Calculated properties

compound  symmetry  method  remark  mixing energy relative to SrAl4 and SrGa4 in the I4/mmm structure [meV/atom]
SrAl2Ga2  I4/mmm, no. 139  PET-OMat-S (machine-learned potential)  -  -41.92
SrAl3Ga  I-4m2  PBEsol+D3(BJ)  doubtful: it includes the strain energy of another functional's geometry  11.73